Simulation summary

| Crystal | Symmetry | System | Theory | Remark | Result |
|---|---|---|---|---|---|
| the reaction Mo(CH2CHCHCH2)* + O* → Mo(CH2CHCCH2)* + OH* on Mo(110) | - | - | harmonic transition-state theory on r²SCAN+rVV10//rev-vdW-DF2 | the same calculation in rev-vdW-DF2 missed its lab check on barriers; a bond is so stretched that an adsorbate may be little more than its pieces | log10 of the backward rate constant in s⁻¹ (300 °C, per site at unit coverages) 5.8 |
| Mo substituting for Si at the coincidence interface of tetragonal MoSi2(110) with bcc Ta(110) | - | antisite density one per 1.06 nm², 3:7 coincidence cell, 24.7° rotation, Ta strained by 1.4% and -3.1% | RPBE | not checked against measurements; an idealized interface, with no sites tried inside the Ta | segregation energy from a substitutional site in bulk MoSi2 (negative if bound) (most stable site) -1.97 eV |
| paired Al_Hf and V_O at the 180° DW on (010) in o-HfO2 (Pca2_1) | - | wall: tetragonal pattern retained and polar layers in register, charge: +1, defect positions: (0, 0, 0) and (-0.25, -0.25, 0.25) in nonpolar parent cell, site: O (CN 3), wall area per complex: 53 Å² | LDA on r²SCAN+rVV10 geometries | not checked against measurements; uncorrected for its images' field, which can attract the wall | size of its energy difference between the two domains 0.037 eV |
| amorphous In-Ga-Zn-O (In:Ga:Zn = 10:1:1) | - | O atom (bonded to 3 In and 1 Ga; 3.79 Å from the defect) at an O vacancy holding one H (charge -1; as H on metal; the missing O was bonded to 4 In; nearest metals In at 1.7 Å, In at 1.9 Å, In at 2.2 Å, In at 3.1 Å and In at 3.7 Å) | DFT (r2SCAN) | not checked against measurements; a learned potential made the glass; it may ionize in a larger cell; metals trap two of the electrons, and in HSE06 such forms are almost never as stable as charge +1; without the cell's charged background, about 0.2 eV higher per unit of positive charge; with the core hole its sign may differ | initial-state O 1s binding-energy shift (relative to its element's mean in the defect-free film) 0.02 eV; initial-state O 1s binding-energy shift (relative to the same atom without the defect) -0.15 eV |
| a free-standing (-111) film of 5 cation layers cut from monoclinic (P21/c) HfO2 | - | 2×1 cell, bare | r²SCAN+rVV10 | the same calculation in HSE06 missed its lab check; the k-mesh can miss a band edge | ionisation energy (from the bulk band edge, mean of both faces) 7.29 eV |
| gaseous ZnH(OiPr) | - | name: hydrido(isopropoxo)zinc | ωB97M-V//ωB97X-D3(BJ) | not checked against measurements | vertical ionization energy 9.43 eV; adiabatic ionization energy 9.00 eV |
| S-substitutional I in freestanding ML 1T-SnS2 | - | - | dielectric-dependent range-separated hybrid r²SCAN | depends on the cell's size; such values missed their lab check | transition level above valence band (0/-1) 3.13 eV; transition level below conduction band (0/-1) 0.46 eV; transition level relative to the vacuum level (0/-1) -4.90 eV |
| amorphous InGaZnO4 | - | O atom (bonded to 1 In, 1 Ga and 2 Zn; to 1 In, 1 Ga and 1 Zn without the defect; 3.70 Å from the defect) at an O vacancy holding one H (charge +1; as H on metal; the missing O was bonded to 1 In, 1 Ga and 1 Zn; nearest metals In at 1.9 Å, Ga at 2.3 Å, Zn at 2.4 Å, In at 2.8 Å and In at 3.4 Å) | DFT (r2SCAN) | not checked against measurements; a learned potential made the glass; without the cell's charged background, about 0.2 eV higher per unit of positive charge; with the core hole its sign may differ | initial-state O 1s binding-energy shift (relative to its element's mean in the defect-free film) 0.16 eV; initial-state O 1s binding-energy shift (relative to the same atom without the defect) -0.11 eV |
| TaCl2 + Cl⁺ dissociation channel of isolated TaCl3⁺ | - | - | ωB97M-V//ωB97X-D3(BJ) | not checked against measurements; a ground state's spin is unsure | dissociation energy at 0 K 10.26 eV |
| the gas-phase reaction Si(OH)(OtBu)3 + HF → SiF(OH)(OtBu)2 + tBuOH | - | - | ωB97M-V//PBE0-D3(BJ) | not checked against measurements; the barrier from the reactants' complex may be much higher | activation enthalpy at 298 K (one step, from separated reactants) 48.7 kJ/mol; Gibbs energy of activation at 298 K and 1 bar (one step, from separated reactants) 98 kJ/mol; Gibbs energy of activation at 500 K and 1 bar (one step, from separated reactants) 132 kJ/mol; Gibbs energy of activation at 700 K and 1 bar (one step, from separated reactants) 166 kJ/mol |
| ruthenium aluminide (RuAl) | Pm-3m | Sc on Ru's site at the antiphase boundary on (112), 1/2[11-1] translation, with the structure then moved off ideal parallel to the fault plane | RPBE on r²SCAN geometries | not checked against measurements | segregation energy (on the site nearest the fault plane, negative if bound) -0.740 eV |
| gallium arsenide (GaAs) | F-43m | ordered alloy with Si on 1 of 8 Ga sites, Ga7SiAs8 (F-43m), uncharged cell, stretched in the [111] direction with all other strains free to relax | DFT (r2SCAN) | - | strain energy (at 15% tensile strain) 134.3 meV/atom; strain energy (at 17.5% tensile strain) 174.3 meV/atom; strain energy (at 18.8% tensile strain) 194.5 meV/atom; strain energy (at 20% tensile strain) 213.6 meV/atom |
| Ru(0001) at a terrace loading of 1.0 Cl/nm² | - | etch step *RuO + *Cl → RuOCl(g) (the Ru is an adatom, and takes Cl from the terrace), 1.01 nm² surface cell | transition-state theory on r²SCAN+rVV10 | not checked against measurements; a higher saddle may lie on the way; the products lie above the transition state | log10 of the rate constant of crossing the barrier in s⁻¹ (25 °C) 5.0; log10 of the rate constant of crossing the barrier in s⁻¹ (250 °C) 8.5; log10 of the rate constant of crossing the barrier in s⁻¹ (600 °C) 10.3 |
| process Si(OH)3(NHCH3) + HF → CH3(NH2) + SiF(OH)3 in the aqueous phase | - | 1 molar in pure water, molecules treated as undissociated, explicit solvent omitted | LC-ωPBE-D3(BJ)/SMD//B3LYP-D4 | checked against only a few measurements; the continuum hydrates HF too weakly | Gibbs energy of reaction at 25 °C -80.7 kJ/mol |
| germanium-doped ZrO2 in the polar Pca2_1 phase, Ge on 6.25% of cation sites | - | (001) film with εxx = εyy = 0% in the film plane, one Zr30Ge2O64 SQS supercell, homogeneous reversal, former spacer layers carrying the polarization afterwards and former polar layers acting as spacers | r²SCAN+rVV10 | this method missed its lab check; real films switch at far lower fields | intrinsic coercive field from the path's steepest slope (forward) 5.3 MV/cm; intrinsic coercive field from the path's steepest slope (backward) 5.4 MV/cm |
| gas-phase dissociative electron attachment e⁻ + nPrCHO → CH2CHO + C2H5⁻ | - | parent molecule: butanal | ωB97M-V//ωB97X-D3(BJ) | not checked against measurements | thermochemical threshold energy at 0 K 3.70 eV |
| F segregated at the Σ9 (221)[1-10] symmetric tilt grain boundary in fcc Rh | - | Rh-site substitution, d = 1.5 Å from the GB plane, GB area per solute 0.87 nm² | DFT (r2SCAN) | this method missed its lab check | segregation energy from a substitutional site in bulk Rh (negative if bound) -0.80 eV |
| Mo self-diffusion along the coincidence interface of Mo(110) with bcc Ta(110) | - | matched at 9:8 surface cells, rotated by 19.5°, Ta strained by 1.1% and 1.1% | DFT (PBEsol) | the same calculation in r2SCAN missed its lab check; an idealized interface; metastable, as the host can rebuild around the defect; the defect probably lies lower away from the interface; an atom of the conductor has entered the other material | migration barrier of the Mo self-interstitial (along [-111]) 0.20 eV; migration barrier of the Mo self-interstitial (along [1-12]) 0.20 eV |
| clean W(110) | - | tetrakis(dimethylamido)hafnium adsorbed on a full inhibitor layer of butanoic acid (bound by nPrCOOH → C4H7O* + O* + ½ H2; 4.0 per nm²), less one molecule per cell,, 1.48 nm² supercell | r²SCAN+rVV10 | not checked against measurements | molecular adsorption energy (negative if bound) -1.24 eV |
| gaseous RuFCl2⁺ | - | triplet, cation of: dichlorofluororuthenium | r²SCAN-D4//ωB97X-D3(BJ) | a ground state's spin is unsure | electronic energy of the quintet relative to the triplet 0.04 eV |
| alpha-alumina | - | Al-site Be, charge -1, atom: O with 3 Al at 1.78 to 1.87 Å, 2.5 Å from the defect | DFT (r2SCAN) | - | Bader charge of O (ground state) -1.65 e; change in the Bader charge of O (from the perfect crystal) 0.02 e |
| amorphous indium gallium oxide with an atomic In:Ga ratio of 1:2 | - | In atom (neighbours O at 2.09, 2.14, 2.18, 2.28 and 2.42 Å; nearest metal In at 3.13 Å; 2.01 Å from the defect) at an O vacancy (charge +1; the missing O was bonded to 2 In and 1 Ga; nearest metals Ga at 1.7 Å, In at 2.0 Å, In at 2.3 Å, Ga at 3.4 Å and Ga at 3.4 Å) | LAK on r²SCAN geometries | a learned potential made the glass; this form is never the stable one in HSE06 | net s spin on the atom (in its PAW sphere) 0.043 electrons; net p spin on the atom (in its PAW sphere) 0.029 electrons; net d spin on the atom (in its PAW sphere) 0.007 electrons |
| the gas-phase ion-pair formation e⁻ + ZnH(OEt) → ZnH⁻ + OEt⁺ (rearranged) + e⁻ | - | - | B2GP-PLYP-D3(BJ)//ωB97X-D3(BJ) | not checked against measurements | thermochemical threshold energy at 0 K 9.31 eV |
| MgO | Fm-3m | Ge on Mg's site, neutral, 1e20 defects/cm³ | PBEsol (partly with r²SCAN force constants) + T-matrix and Boltzmann transport | the same calculation in r2SCAN missed its lab check | mean phonon-defect scattering rate from the mass change alone (2 THz) 0.51 ns⁻¹; mean phonon-defect scattering rate from the mass change alone (3 THz) 4.0 ns⁻¹; mean phonon-defect scattering rate from the mass change alone (4 THz) 28 ns⁻¹; mean phonon-defect scattering rate from the mass change alone (6 THz) 150 ns⁻¹; mean phonon-defect scattering rate from the mass change alone (8 THz) 31 ns⁻¹; mean phonon-defect scattering rate from the mass change alone (12 THz) 18 ns⁻¹ |
| dissociative attachment process e + CFBrI → F⁻ + CBrI in the gas phase | - | - | PBE0-D3(BJ)//ωB97X-D3(BJ) | not checked against measurements | thermochemical threshold energy at 0 K 1.19 eV |
| Al substituting for Si in a stack of amorphous SiO2 sandwiched between Mo(110) electrodes, with 1.8 nm⁻² of excess O | - | in a-SiO2, 3.2 Å from the outermost atomic plane of the electrode at interface 1, coordinated by 4 O, 8.9×10¹³ cm⁻² | DFT (r2SCAN) | one site in one model; includes a wider rearrangement of the stack; not checked against measurements | formation energy at the electrode's Fermi level (against fcc Al and Si) -1.31 eV |
| SiF4 at the β-Si3N4(0001) surface with F and NH densities of 6.0 and 6.0 per nm² | - | molecularly adsorbed at 0.67 per nm² | ωB97M-V//r²SCAN+rVV10 | not checked against measurements | adsorption energy (negative if bound) -0.34 eV |
| gas-phase reaction Zr(N(CH3)2)4 → ZrH(N(CH3)2)3 + CH3NCH2 | - | - | rev-vdW-DF2//PBE0-D3(BJ) | the same calculation in ωB97M-V missed its lab check on main-group barriers; the saddle lies below the separated products | activation enthalpy at 298 K (one step) 160.4 kJ/mol |
| amorphous SiO2 with 4.1 OH per nm² | - | reaction [C3H8Si]H* + RuO4 → [C3H8Si]ORuO2(OH)* at a full inhibitor layer of (dimethylamino)trimethylsilane (bound by SiMe3(NMe2) + H* → SiC3H9* + C2H7N; 2.8 per nm²), 1.45 nm² cell | rev-vdW-DF2//r²SCAN+rVV10 | not checked against measurements; an unconfirmed saddle; one patch of a glass that a learned potential made; the slab has a lower form | transition-state energy (relative to the separated reactants) 0.87 eV; activation barrier (from the adsorbed state) 1.06 eV |
| VSi2 | P6222 | free-standing 0.21 nm thick (0001) film, 1 atomic layer, 300 K, current along [10-10] | DFT (r2SCAN) | not checked against measurements; magnetic here, unlike the bulk, perhaps spuriously | ballistic conductance per width 3.85 G₀/nm; ballistic conductance per cross-sectional area 1.42 ×10¹⁵ S/m²; ratio to the bulk's ballistic conductance per area 3.53; ratio to the bulk's conductivity (at the same constant relaxation time) 13.4; share of the ballistic conductance in the majority spin channel 40 % |
| monocation [Ni(C2H3O3)(H2O)4]⁺ in water solution | - | octahedral, triplet, ligand bound by 1 alcohol OH and 1 carboxyl O, protonated at coordinated alcohol O; ligand, in any protonation state: glycolate | ωB97M-V/SMD//B3LYP-D4 with 12 explicit outer waters | - | total intrinsic atomic orbital charge on the outer waters 0.32 e |
| HfZrO4 | Pc | vacancy of O, on the O site with 2 Hf + 2 Zr neighbours at a mean 2.19 Å, net spin 0 μB at charge 0 and 1 μB at charge -1, in a metastable form at charge 0 | DD-r²SCAN | such values missed their lab check | vertical emission energy if radiative (electron capture at charge 0) 0.10 eV; vertical photoionization energy (electron release from charge -1) 1.75 eV |